With rev-vdW-DF2//r2SCAN+rVV10, we obtain for the reaction O-H* + HfCl4 → O-HfCl3* + HCl at a full inhibitor layer of octylphosphonic acid (bound by OctPO3H2 + OH* → PC8H18O3* + H2O; 4.1 per nm²), less one molecule per cell, on amorphous SiO₂ surface bearing 4.1 OH groups per nm² (1.45 nm² cell) (remark: not checked against measurements; one patch of a glass that a learned potential made; the reference layer relaxed to a lower form; the slab has a lower form; the top may be a constrained point on the way into the layer) a TS energy relative to separated reactants of -0.18 eV and a shift of the transition-state energy by the inhibitor, inhibited less uninhibited surface, each at its best site of 0.29 eV. Calculations on the reaction MoCl5 → MoCl4* + Cl* at a full inhibitor layer of phenylphosphonic acid (bound by PhPO3H2 → PC6H6O3* + ½ H2; 4.5 per nm²), less one molecule per cell, on bare TiN(100) (1.78 nm² cell) with r2SCAN+rVV10 (remark: not checked against measurements; from a constrained structure, not a true saddle; the top may be a constrained point on the way into the layer) yield a TS energy relative to separated reactants of -1.53 eV and a shift of the transition-state energy by the inhibitor, inhibited less uninhibited surface, each at its best site of 4.10 eV. With optB88-vdW//r2SCAN+rVV10, we obtain for the reaction HfCp(NMe2)3 → Hf(C5H5)(NMe2)2* + NMe2* (HfCp(NMe2)3 = (cyclopentadienyl)tris(dimethylamido)hafnium) at a full inhibitor layer of butanoic acid (bound by nPrCOOH → C4H7O2* + ½ H2; 6.1 per nm²) on bare Cu(111) (1.48 nm² cell) (remark: not checked against measurements; a structure isn't fully relaxed; a surface atom is drawn up, over an unknown barrier; from a constrained structure, not a true saddle; its electronic state is in doubt) a TS energy relative to separated reactants of 2.67 eV, an activation energy E_a referenced to the adsorbed state of 3.42 eV and a shift of the transition-state energy by the inhibitor, inhibited less uninhibited surface, each at its best site of 3.06 eV. With optB88-vdW//r2SCAN+rVV10, we obtain for the reaction O-H* + HfCl4 → O-HfCl3* + HCl at a full inhibitor layer of aniline (bound by aniline + OH* → C6H6N* + H2O; 4.6 per nm²), less one molecule per cell, on monoclinic HfO₂(1̄11) hydroxylated to 2.3 OH/nm² at terminal sites and 2.3 OH/nm² at bridging sites (1.31 nm² cell) (remark: not checked against measurements) a TS energy relative to separated reactants of 0.29 eV, an activation energy E_a referenced to the adsorbed state of 1.05 eV, a shift of the transition-state energy by the inhibitor, inhibited less uninhibited surface, each at its best site of 2.46 eV, an adsorbed-product state energy with respect to the isolated reactants of 0.23 eV and an overall energy change of reaction from isolated reactants to isolated products of -0.32 eV. With rev-vdW-DF2//r2SCAN+rVV10, we obtain for the reaction [C8H18O3P]* + Ru(tmm)(CO)3 → [C8H18O3P]Ru(tmm)(CO)2* + CO (Ru(tmm)(CO)3 = tricarbonyl(trimethylenemethane)ruthenium) at a full inhibitor layer of octylphosphonic acid (bound by OctPO3H2 → PC8H18O3* + ½ H2; 5.7 per nm²), less one molecule per cell, on Ru (0001), bare (1.57 nm² cell) (remark: not checked against measurements; from a constrained structure, not a true saddle; the reference layer relaxed to a lower form) a TS energy relative to separated reactants of 4.44 eV and an activation energy E_a referenced to the adsorbed state of 4.99 eV. With rev-vdW-DF2//r2SCAN+rVV10, we obtain for the reaction ZrCp(NMe2)3 → Zr(C5H5)(NMe2)2* + NMe2* (ZrCp(NMe2)3 = (cyclopentadienyl)tris(dimethylamido)zirconium) at a full inhibitor layer of butanethiol (bound by BuSH → C4H9S* + ½ H2; 6.1 per nm²), less one molecule per cell, on bare W(110) (1.48 nm² cell) (remark: not checked against measurements; a surface atom is drawn up, over an unknown barrier; from a constrained structure, not a true saddle; the reference layer relaxed to a lower form) a TS energy relative to separated reactants of 6.15 eV, an activation energy E_a referenced to the adsorbed state of 6.70 eV and a shift of the transition-state energy by the inhibitor, inhibited less uninhibited surface, each at its best site of 8.82 eV. With HSE06-D3(BJ)//r2SCAN+rVV10, we obtain for the reaction [C4H9S]* + Ru(EtCp)2 → EtCp* + [C4H9S]Ru(EtCp) (Ru(EtCp)2 = bis(ethylcyclopentadienyl)ruthenium) at a full inhibitor layer of butanethiol (bound by BuSH + NH2* → C4H9S* + NH3; 3.4 per nm²) on Si(100)-(2×1), with one NH2 and one H on each dimer, and every NH2 on the same side of the row (1.18 nm² cell) (remark: not checked against measurements; from a constrained structure, not a true saddle) a TS energy relative to separated reactants of 4.52 eV and an activation energy E_a referenced to the adsorbed state of 5.22 eV. With optB88-vdW//r2SCAN+rVV10, we obtain for the reaction O-H* + Ru(EtCp)2 → O-Ru(EtCp)* + EtCpH (Ru(EtCp)2 = bis(ethylcyclopentadienyl)ruthenium) at a full inhibitor layer of 3-hexyne (bound by hexyne + H* → C6H11*; 2.8 per nm²) on wurtzite CoO(0001) with 5.7 bridging OH per nm² (a model of native cobalt oxide) (1.40 nm² cell) (remark: not checked against measurements; from a constrained structure, not a true saddle; this method nearly closes the oxide's gap) a TS energy relative to separated reactants of 6.10 eV, an activation energy E_a referenced to the adsorbed state of 6.96 eV and a shift of the transition-state energy by the inhibitor, inhibited less uninhibited surface, each at its best site of 5.47 eV.